- gas-phase adduct of GaF2I with HI preceding protonolysis to GaFI2 and HF, multiplicity = 1: ωB97X-D3(BJ) r(Ga–F) of the scissile bond 1.76 Å, MBO(Ga–F) for the bond broken during the reaction 0.96, r(H–I) of the scissile bond 1.61 Å, MBO(H–I) for the bond broken during the reaction 0.96, Ga-I bond distance (bond that forms during the reaction) 2.81 Å, bond order (Mayer) of the Ga–I bond formed on going from reactants to products 0.35
- post-reaction complex for the gas-phase ligand metathesis GaF3 + GeH4 → GaHF2 + GeH3F, multiplicity = 1: ωB97X-D3(BJ) r(Ga–F) of the scissile bond 2.04 Å, MBO(Ga–F) for the bond broken during the reaction 0.33, r(Ge–H) of the scissile bond 4.46 Å, MBO(Ge–H) for the bond broken during the reaction 0.00, Ga-H bond distance (bond that forms during the reaction) 1.54 Å, bond order (Mayer) of the Ga–H bond formed on going from reactants to products 0.97
- GaF3 + HBr → GaBrF2 + HF (gas-phase protonolysis): ωB97X-D3(BJ) reacting Ga-F bond length in reactant 1 1.73 Å, Mayer bond order of the first reactant's reacting gallium–fluorine bond 1.06, Hirshfeld charge q_Ga in reactant 1 0.83 e, reacting H-Br bond distance in reactant 2 1.42 Å, Mayer's bond order for the reacting hydrogen-bromine bond in the second-listed reactant 0.99
- the gas-phase ligand exchange GaF3 + SnCl4 → GaClF2 + SnCl3F: ωB97X-D3(BJ) reacting Ga-F bond length in reactant 1 1.73 Å, Mayer bond order of the first reactant's reacting gallium–fluorine bond 1.06, Hirshfeld charge q_Ga in reactant 1 0.83 e, reacting Sn-Cl bond distance in reactant 2 2.28 Å, Mayer's bond order for the reacting tin-chlorine bond in the second-listed reactant 1.04, Hirshfeld charge on Sn in the second reactant 0.56 e